Computed values

We ran WC on wurtzite magnesium sulfide in P6<sub>3</sub>mc (starting from the wurtzite structure) (remark: doubtful: it includes the strain energy of another functional's geometry) and found that its ΔE relative to the B1 phase is 71.25 meV/atom.

When ordered Zr<sub>0.25</sub>Ti<sub>0.75</sub>O<sub>2</sub> in Immm (+1% equibiaxial strain in (001)) is calculated with WC, the calculated bandgap is 1.9 eV.

When B2 YZn in Pm-3m is calculated with r²SCAN (remark: without LO-TO splitting), the maximum zone-center phonon frequency (no LO-TO splitting) is 148 cm-1.

We ran GGA-PBE on B<sub>6</sub>Mg<sub>3</sub>Mn<sub>20</sub> in Fm-3m and found that its maximum spin magnetic moment on a single atom is 1.500 Bohr magnetons.

We ran PET-OMat-S (machine-learned potential) on InN<sub>3</sub>ScY in Imm2 (remark: without LO-TO splitting) and found that its maximum zone-center phonon frequency (no LO-TO splitting) is 520 cm-1.

When AuF<sub>6</sub>O<sub>2</sub> in P-1 (+4.5% equibiaxial strain in (001)) is calculated with rev-vdW-DF2, the E<sub>strained</sub> − E<sub>unstrained</sub> is 1.784 meV/atom and the average in-plane stress (σ<sub>xx</sub> + σ<sub>yy</sub>)/2 (tensile > 0) is 0.573 GPa.

We ran GGA-PBE on TiMo2Co2Si3 in Cmcm (at 4 GPa) and found that its lattice parameter along the a axis is 3.492 Å, its cell parameter along the b axis is 9.890 Å, its lattice constant c is 12.10 Å, its mass per unit volume is 7.028 g/cm^3, its mean NN distance is 2.335 Å and its minimum distance from Mo to its nearest neighbors is 2.542 Å.

When Cd3Cu5 in Pmm2 is calculated with PET-MAD-S 1.6 (machine-learned potential), the bulk modulus B is 97 GPa.

When AuIn<sub>3</sub>Pd<sub>4</sub> in P-6m2 is calculated with r²SCAN, the atomic volume is 19 Å^3/atom.

When a sheet of Bi2SeTe2 is calculated with HSE (remark: doubtful), the ionization energy is 6.2 eV.

We ran r²SCAN on Ba<sub>4</sub>Bi<sub>2</sub>NP in Amm2 (remark: doubtful) and found that its mean density of states in a window of roughly ±0.2 eV centred on E<sub>F</sub> is 0.425 states/eV per atom.

When cubic cesium hexafluoroaluminate is calculated with GGA-PBEsol, the ε(0) is 12.